When RuSi [Pm-3m, #221] (under (001)[100] shear, all other stress components relaxed) is calculated with r²SCAN (remark: past the first instability in r2SCAN), the length of the most stretched Ru–Si bond at 35% shear strain is 2.922 angstrom.